Calculated properties

Crystal, Symmetry, System, Method, Result
Hf3ZrSe8, P2/m, "sheet, 2 layers", r²SCAN+rVV10, ionization potential 5.81 eV
Cd3MgZn2O6, P31m, -, HSE06@PBE, calculated direct band gap 1.762 eV